First-principles data

formula; space group; case; functional; E_vac − EF [eV]; expt.
rhombohedral Sb; R-3m; (11-20) facet, 4.4 Å film; PBE; 4.31; Sb (rhombohedral, R-3m): work function = 4.6 eV